Computed values

crystal  space group  case  theory  remark  result
amorphous Al2O3/amorphous InGaZn4O7 heterostructure  -  Zn atom (bonded to 3 O at 1.92 to 2.04 Å and 1 S at 2.26 Å; bonded to the added S; 1.6 Å into the amorphous InGaZn4O7 from the interface) at an O vacancy with added S (charge 0; 0.1 Å into the amorphous Al2O3 from the interface) in a stack  r²SCAN ΔSCF on HSE06 geometries  atoms' shifts narrowly missed their lab check; one small model of the interface; includes a wider rearrangement of the stack  core-level Zn 2p binding-energy shift (relative to the mean line inside the amorphous InGaZn4O7 without the defect) 0.28 eV
ZrSi2  Cmcm  freestanding 2.48-nm-thick (010)-oriented thin film, 16 atomic layers thick, Si surface and Zr subsurface layers on each side, 2.14 Å apart before relaxation  r2SCAN  -  relaxed interlayer spacing (layers 1 and 2 from the top) 2.237 Å; relaxed interlayer spacing (layers 2 and 3 from the top) 0.663 Å; relaxed interlayer spacing (layers 3 and 4 from the top) 1.582 Å
amorphous 2:1:3 indium-gallium-zinc oxide  -  Zn atom (bonded to 4 O at 1.93 to 2.27 Å), defect-free, melt-quenched sample 6  r²SCAN with semicore states  such values missed their lab check; a learned potential made the glass  quadrupole coupling C_Q of ⁶⁷Zn 27.7 MHz
Os  P6_3/mmc  freestanding 1.08-nm-thick (0001)-oriented thin film, 5 atomic planes, ordered array of 7.7 N adatoms per nm² on the upper surface, at 300 K, current flow in the [11-20] direction  PBEsol + non-self-consistent spin-orbit coupling on rescaled r²SCAN geometries  not checked against measurements  ballistic conductance per width 14.2 G₀/nm; ballistic conductance per cross-sectional area 1.02 ×10¹⁵ S/m²; ratio to the bulk's ballistic conductance per area 0.904; ratio to the bulk's conductivity (at the same constant relaxation time) 0.565; ratio to the clean film's ballistic conductance (along the same crystal direction) 0.677
substitutional Zr (Si site, 4.2 Å deep) in Si-terminated RhSi(011) (MnP prototype)  -  b < a < c setting  r²SCAN+rVV10 on rescaled rev-vdW-DF2 geometries  the same calculation in rev-vdW-DF2 missed its lab check on pure metals; a whole plane shifted sideways, so it may depend on the slab's size  substitution energy (Zr taken from solid Zr, Si returned to solid Si) 1.43 eV
TaSi2  P6222  free-standing 0.47 nm diameter [0001] nanowire, 8 atoms per repeat, as Ta3Si5  r2SCAN  not checked against measurements  excess energy over the bulk crystal (0 K, surplus atoms referred to Ta metal) 1.760 eV/atom; excess energy per nominal surface area (0 K, surplus atoms referred to Ta metal) 2.31 J/m²
reaction Cu(dmap)* → Cu* + dmap* on Al/Cu-terminated θ-CuAl2(101)  -  dmap: 1-dimethylamino-2-propoxide  r²SCAN+rVV10//rev-vdW-DF2  this method puts whole depositions too far uphill  reaction energy (each species adsorbed separately) -0.01 eV
otherwise H-covered Si0.75Ge0.25(001)-2×1  -  band of the rock of SiH3 bonded to Si (mixed with the motion of the slab's own bonds; 4 modes per cell) at the reacting site after the step Si2H6(g) → SiH3* + SiH3* (at the two atoms of one dimer (bare Si and bare Si)), 2.4 nm² cell  rev-vdW-DF2  not checked against measurements; the product may have lower forms  infrared intensity (per cell, field normal to the surface) 1.0 km/mol